Computed values

* Pd deposited on −2%-strained Pd(100) at 530 K and 0.5 ML/s: PBE terrace diffusion barrier 0.703 eV
* Pd(100) surface kept at 330 K and dosed with gold at 0.003 ML/s: PBE terrace diffusion barrier 0.594 eV, downward interlayer diffusion barrier 0.502 eV